Crystal & Space group & observed & Method & Formation enthalpy [eV atom⁻¹] \\
\hline
MgWP2 & R-3m & - & r2SCAN+rVV10 & -0.54 \\
LiNbO3-type magnesium titanate & - & MgTiO3 (R-3): formation enthalpy = -1572.6 kJ/mol (298.15 K, solution calorimetry) & PBEsol & -3.01 \\
niobium iron boride NbFe$_{2}$B$_{4}$ & Immm & - & r²SCAN & -0.45 \\
TiWSb$_{2}$O$_{8}$ & P1 & - & r2SCAN+rVV10 & -2.24 \\
lead tin selenide PbSnSe$_{2}$ & Pmn2$_{1}$ & - & r2SCAN+rVV10 & -0.55 \\
CeThPoO$_{6}$ & Cm & - & r²SCAN & -2.96 \\
lutetium copper sulfide Lu$_{2}$CuS$_{4}$ & Fd$\bar{3}$m & - & r²SCAN & -1.64 \\
scandium aluminate perovskite & Pnma & - & r²SCAN & -3.57 \\
Cu$_{2}$ZnSiTe$_{4}$ & Amm2 & - & r2SCAN+rVV10 & -0.15 \\
CaMg2As2 & P-3m1 & - & r2SCAN+rVV10 & -1.14 \\
C15b Laves phase MgCu$_{4}$Sn & - & - & r²SCAN & -0.12 \\
titanium technetium silicide TiTcSi$_{4}$ & P4/mmm & - & r²SCAN & -0.45 \\
zirconium aluminum carbide Zr$_{2}$Al$_{4}$C$_{5}$ & R$\bar{3}$m & - & r2SCAN+rVV10 & -0.52 \\
mercury cadmium tin fluoride Hg$_{2}$CdSnF$_{6}$ & Pnnm & - & r²SCAN & -2.03 \\
calcium gallium nitride Ca$_{3}$GaN$_{3}$ & Imm2 & - & r²SCAN & -0.94 \\
silver palladium oxide Ag$_{2}$PdO$_{2}$ & Immm & - & HSE06 & -0.21 \\
rubidium iridium sulfide RbIrS$_{2}$ & R$\bar{3}$m & - & r²SCAN & -0.84 \\
A15 Mo$_{3}$Al & Pm$\bar{3}$n & - & r²SCAN & -0.26 \\
Cs-Au compound CsAu$_{3}$ & R$\bar{3}$ & - & r²SCAN & -0.20 \\
W$_{2}$TcSbSe$_{5}$ & Cm & - & optB86b-vdW & -0.37 \\
Rb3AuPb4 & Imm2 & - & r2SCAN+rVV10 & -0.30 \\
Cs6W2MoO12 & C2/c & - & r²SCAN & -2.34 \\
SbF3 & Cmcm & SbF3 (orthorhombic, Ama2): formation enthalpy = -915.5 kJ/mol (298 K) & HSE06+D3 & -2.25 \\
thallium aluminum sulfide TlAlS$_{2}$ & I4/mcm & - & r2SCAN+rVV10 & -1.01 \\
AuCrS4 & P2/m & - & r²SCAN & -0.45 \\
potassium scandium tin oxide KScSn$_{2}$O$_{6}$ & C2/m & - & r²SCAN & -2.35 \\
Ta$_{2}$CP & P6$_{3}$/mmc & - & r²SCAN & -0.83 \\
lithium tungstate & Pnma & Li2WO4 (trigonal, R-3): formation enthalpy = -1604 kJ/mol & r²SCAN & -2.34 \\
In$_{2}$BN & Pma2 & - & r2SCAN+rVV10 & -0.63 \\
Ce4N4Te3 & Amm2 & - & r²SCAN & -1.57 \\
monocalcium aluminate & P6$_{3}$ & CaAl2O4 (P21/c): formation enthalpy = -2327 kJ/mol, or -3.445 eV/atom (298 K) & r²SCAN & -3.31 \\
Sc$_{3}$AsSe$_{2}$Cl$_{2}$ & Immm & - & HSE06+D3 & -2.01 \\